Simulation summary

Crystal, System, Method, Remark, Molecular adsorption energy (negative if bound) [eV]
a-HfO2 slab with 6.7 surface OH per nm², "methanethiol adsorbed, 1.19 nm² of surface per supercell", ωB97M-V//r2SCAN+rVV10, not checked against measurements; one patch of a glass that a learned potential made, -0.89
a-SiO2 slab with 4.1 surface OH per nm², "(1-ethyl-1,4-cyclohexadiene)(ethylbenzene)ruthenium adsorbed on a full inhibitor layer of trimethoxy(propyl)silane (bound by Si(nPr)(OMe)3 + H* → SiC5H13O2* + CH4O; 2.8 per nm²), 1.45 nm² of surface per supercell", optB88-vdW//r2SCAN+rVV10, not checked against measurements; crowded by its periodic images; one patch of a glass that a learned potential made; the slab has a lower form, -0.91
bare W(110), "(cyclopentadienyl)tris(dimethylamido)hafnium adsorbed on a full inhibitor layer of HCOOH (bound by HCOOH → CHO2* + ½ H2; 7.4 per nm²), less one molecule per cell,, 1.48 nm² cell", optB88-vdW//r2SCAN+rVV10, not checked against measurements, -1.18
bare ruthenium(0001), "NH3 adsorbed on a full inhibitor layer of aniline (bound by aniline → C6H6N* + ½ H2; 1.9 per nm²), 1.57 nm² of surface per supercell", optB88-vdW//r2SCAN+rVV10, r2SCAN+rVV10 missed its lab check on layers' densities and losses, -0.85
β-Si3N4(0001) with 6.0 OH and 6.0 NH per nm², "(dimethylamino)trimethylsilane adsorbed, 1.50 nm² cell", HSE06-D3(BJ)//r2SCAN+rVV10, not checked against measurements; the slab has a lower form, -0.99
a-MoO3 with 4.1 OH/nm² (Mo native oxide model), "tricarbonyl(1,3-cyclohexadiene)ruthenium adsorbed, 1.46 nm² of surface per supercell", r2SCAN+rVV10, not checked against measurements; an electron probably moves on adsorption; one patch of a glass that a learned potential made, -1.00
amorphous Al2O3 with 7.2 OH per nm², "dicarbonyl(methylcyclopentadienyl)(nitrosyl)molybdenum adsorbed on a full inhibitor layer of (dimethylamino)trimethylsilane (bound by SiMe3(NMe2) + H* → SiC3H9* + C2H7N; 2.7 per nm²), less one molecule per cell,, 1.11 nm² cell", rev-vdW-DF2//r2SCAN+rVV10, not checked against measurements; one patch of a glass that a learned potential made; the slab has a lower form, -0.67
clean TiN (100) facet, "tetrakis(ethylmethylamido)hafnium adsorbed, 1.16 nm² of surface per supercell", r2SCAN+rVV10, not checked against measurements; crowded by its periodic images, -2.88